Calculated properties

DFT (r2SCAN) gives MgZnO2 (Pmc21) with Nb on 6.25% of the Zn sites (1.3×10²¹ cm⁻³) (ordered alloy, periodic array of neutral dopants, at the undoped r2SCAN lattice, no spin-orbit coupling) (remark: the same calculation in HSE06 missed its lab check) an optical effective mass along a (undoped host with as many electrons in rigid bands) of 0.496 m_e, an optical effective mass along b (undoped host with as many electrons in rigid bands) of 0.516 m_e and an optical effective mass along c (undoped host with as many electrons in rigid bands) of 0.505 m_e.